{"formula": "rhombohedral Cu2Zn3", "sg": "R-3m, rhombohedral", "xc": "r2SCAN meta-GGA", "ρ_calc [g/cm3]": 8.444, "average distance from each atom to its closest neighbor [Å]": 2.510, "a-axis length [Å]": 4.157, "lattice parameter c [Å]": 12.74, "mean Cu-site bond distance (CN = 14) [Å]": 2.716}